Within r2SCAN, Na₂MgGeCl₆ [R3, #146] is found to have a m_h* (ab plane) of 11 mₑ and an effective mass of holes in the c direction of 3.5 mₑ.
Within r2SCAN, Ag₃Au₃Al₂ [P6̄2m, #189] is found to have an E_f of -0.23 eV/atom.